r²SCAN gives MnAsSe (space group P21/c) a V/N of 21.0 Å^3/atom.

r²SCAN predicts that Mn2TaGa (space group Fm-3m) has a Mn 3d orbital occupancy per atom of 5.7, a band center ε_3d − EF of occupied Mn states of -2.58 eV, a Ta 5d orbital occupancy per atom of 4.2, a band center ε_5d − EF of occupied Ta states of -2.45 eV, a Ga 4s orbital occupancy per atom of 1.2 and a band center ε_4s − EF of occupied Ga states of -7.64 eV.

r2SCAN+rVV10 predicts that Cs3Ce2AcSe6 (space group C2/m) has a formation energy from the elements of -2.05 eV per atom.

r²SCAN gives SrNbSi2O7 (space group C2) an electron effective mass mn* (density of states) of 3.6 m0, a conduction band effective density of states Nc at room temperature of 1.7e+20 per cm³, an energy separation to the next conduction band of the same spin of 0.16 eV, an exchange splitting between the conduction band minima of the two spin channels of 0.49 eV, a hole mass of 21 m0 and a hole DOS effective mass of 14 m0.

r2SCAN+rVV10 predicts that Ba4Ag4Si2Te9 (space group Pbam) has a bulk modulus divided by modulus of rigidity of 1.96, a longitudinal sound velocity vL of 3.30 km s⁻¹, a transverse elastic wave velocity vt of 1.82 km s⁻¹, a mean sound velocity vm of 2.03 km s⁻¹, a characteristic Debye temperature Θ of 190 K and a minimum lattice contribution to the thermal conductivity of 0.38 W/(m K).

r2SCAN+rVV10 gives (HNO3)(XeF2) (space group Pnma) a bulk modulus divided by modulus of rigidity of 2.18, a longitudinal sound velocity vL of 2.70 km s⁻¹, a transverse elastic wave velocity vt of 1.44 km s⁻¹, a mean sound velocity vm of 1.61 km s⁻¹, a characteristic Debye temperature Θ of 199 K and a minimum lattice contribution to the thermal conductivity of 0.54 W/(m K).

r²SCAN predicts that HfTi4Cu (space group P4/mmm) has a volume-normalized absorption cross section of a small nanosphere in water (400–700 nm) of 17 μm²/μm³ and a volume-normalized absorption cross section of a small nanosphere in water (700–1350 nm) of 4.0 μm²/μm³.

r²SCAN predicts that CeNpS3 (space group Pnma) has a Bader volume averaged over Ce sites of 19.8 Å^3, a Bader volume averaged over Np sites of 20.6 Å^3 and a Bader volume averaged over S sites of 26.2 Å^3.